DFT results

[vdW-DF3-opt2] rhombohedral Bi4Te3S3 (R3m): volume = 30.0 A^3/atom